First-principles data

compound; space group; theory; result
ZrGeTeSe3; Cmc21; r2SCAN+rVV10; "linear pressure coefficient of E_g -102 meV/GPa; calculated volume deformation potential of the band gap a_V 2.32 eV; calculated derivative of the smallest direct gap with respect to ln V 2.56 eV; bulk modulus 22.6 GPa"
Na2Ni3(PO4)2(OH)2; C2/m, #12; HSE06; calculated minimum direct band gap 5.36 eV
Hf3Rh2C2; I4/mmm, #139; r2SCAN; "N_5d(E_F) of Hf in states/(eV·Hf atom) 0.18; N_4d(E_F) of Rh in states/(eV·Rh atom) 0.21; N_2p(E_F) of C in states/(eV·C atom) 0.12"
K2Pt(CN)4; Pccn, #56; r2SCAN; "K 3p orbital occupancy per atom 6.0; K 3p-band center vs. VBM (occupied states) -12.36 eV; Pt 5d orbital occupancy per atom 8.6; Pt 5d-band center vs. VBM (occupied states) -3.01 eV; C 2p orbital occupancy per atom 2.5; C 2p-band center vs. VBM (occupied states) -4.01 eV"
Y2(CN2)3; C2/m, #12; r2SCAN; "ratio of bulk to shear moduli (K/G) 2.35; v_l 6.96 km s⁻¹; shear-wave speed c_s 3.62 km s⁻¹; average elastic wave velocity v_m 4.05 km s⁻¹; Debye temperature 517 K; κ_L,min 1.4 W/mK"
Co2GaGe2; P-3m1, #164; r2SCAN; "Re(ε) at 633 nm 3.2; imaginary permittivity ε″ at 633 nm 19"
C19H13CoNO5; C2/c; r2SCAN+rVV10; "minimum hydrogen–carbon bond distance d_min 1.08 Å; minimum carbon–oxygen bond distance d_min 1.26 Å; minimum nitrogen–oxygen bond distance d_min 1.33 Å; minimum C–C interatomic distance 1.37 Å; minimum cobalt–oxygen bond distance d_min 2.05 Å"
PuNbO4; C2/c; r2SCAN shifted to the HSE06 gap; "n_b(589 nm) 2.28; refractive index (589 nm, 63° from c) 2.31; refractive index at 589 nm in a direction 22° from the a axis 2.45"